Task: estimate the r2SCAN+U result for cubic CaCu3Cr2Sb2O12 [No. 201].
Answer: formation energy -1.8 eV per atom

Q: What does r2SCAN+rVV10 shifted to the HSE06 gap give for orthorhombic (NO2)PF6 [No. 65]?
A: The refractive index at 589 nm (along a) is 1.38, the refractive index at 589 nm (along b) is 1.67 and the refractive index at 589 nm (along c) is 1.39.

Task: estimate the r2SCAN+rVV10 result for Ba2AuTe3 [Cmcm].
Answer: states at the Fermi level 0.43 per eV per atom

Q: What does r2SCAN+rVV10 give for monoclinic TlHgIBr2 [No. 11]?
A: The electrons per atom (filled shells, Tl 6s) is 2.0, the band centre from the valence band top (filled shells, Tl 6s) is -3.66 eV, the electrons per atom (filled shells, Tl 6p) is 0.9, the electrons per atom (filled shells, Hg 5d) is 10, the band centre from the valence band top (filled shells, Hg 5d) is -5.91 eV and the electrons per atom (filled shells, I 5p) is 5.3.

Q: What does r²SCAN give for trigonal AgBiZnF6 [No. 163]?
A: The electron effective mass is 1.10 electron masses.

Task: estimate the r2SCAN+rVV10 result for trigonal NaTl3Be2Cl8 [No. 164].
Answer: electron mass (in the ab plane) 0.69 m_e and electron mass (along c) 0.74 m_e

Q: What does r²SCAN give for Y5PS4 [I4/m]?
A: The mean Bader basin volume (Y) is 15.2 Å³, the mean Bader basin volume (P) is 29.8 Å³ and the mean Bader basin volume (S) is 27.2 Å³.

Task: estimate the r²SCAN result for monoclinic Ni5Pt2 [No. 15].
Answer: sizes of spin moments (with spin-orbit coupling, Ni) 0.86 μB, sizes of spin moments (with spin-orbit coupling, Pt) 0.35 μB and net spin moment (with spin-orbit coupling) 4.65 μB per formula unit

Task: estimate the r²SCAN result for orthorhombic Sc4SiCBi [No. 63].
Answer: quadrupole coupling size (Bi) 149 MHz and highest NQR line (Bi) 24.7 MHz

Task: estimate the r²SCAN result for orthorhombic YNi2In4 [No. 62].
Answer: states at the Fermi level per eV per atom of its element (Y 4d) 0.54, states at the Fermi level per eV per atom of its element (Ni 3d) 0.43, states at the Fermi level per eV per atom of its element (In 5s) 0.060 and states at the Fermi level per eV per atom of its element (In 5p) 0.27

Task: estimate the r²SCAN result for trigonal Ni3Zn2Ge [No. 164].
Answer: unscreened plasma energy of free electrons 6.57 eV, least unscreened plasma energy over polarisations 6.33 eV, lowest plasmon 17.79 eV, plasmonic quality −ε1/ε2 at 633 nm 0.23, sunlight absorbed by an opaque piece 40 % and daylight through a 10 nm film 39 %

Task: estimate the r2SCAN+rVV10 result for triclinic BiAlBr6 [No. 2].
Answer: electron mass (at 10° from [011]) 0.47 m_e, electron mass (along [1−11]) 1.7 m_e and electron mass (at 22° from [110]) 2.1 m_e